DFT results

Calculations on surface-bound H₂O on (10-11)-oriented hexagonal MoSi₂ with silicon termination with detailed balance with unit sticking on r²SCAN+rVV10//rev-vdW-DF2 (remark: the same calculation in rev-vdW-DF2 missed its lab check on binding energies) yield a log10 of the desorption rate constant in s⁻¹ (200 °C) of 10.6, a log10 of the desorption rate constant in s⁻¹ (300 °C) of 11.4 and a log10 of the desorption rate constant in s⁻¹ (400 °C) of 12.0.